## [Au(C2H4NO2)(OH)(H2O)]⁺(aq), square planar, singlet, ligand bound by 1 amine N and 1 carboxyl O; ligand, in any protonation state: glycinate
ωB97M-V/SMD//B3LYP-D4 with 12 explicit outer waters results
net intrinsic atomic orbital charge of the outer-sphere water molecules: 0.27 e

## [WO(H3SiO4)(OH)2(H2O)2] in aqueous solution, octahedral, doublet, ligand bound by 1 O, protonated at O ×3; ligand, in any protonation state: silicate
ωB97M-V/SMD//B3LYP-D4 with 12 explicit outer waters results
net intrinsic atomic orbital charge of the outer-sphere water molecules: 0.22 e

## aqueous [Ru(NH3)6(H2O)]⁴⁺, capped trigonal prismatic, singlet
ωB97M-V/SMD//B3LYP-D4 with 12 explicit outer waters results
net intrinsic atomic orbital charge of the outer-sphere water molecules: 0.70 e

## [WOCl(OH)3(H2O)]- (solvent: water), octahedral, one unpaired electron
ωB97M-V/SMD//B3LYP-D4 with 12 explicit outer waters results
net intrinsic atomic orbital charge of the outer-sphere water molecules: -0.21 e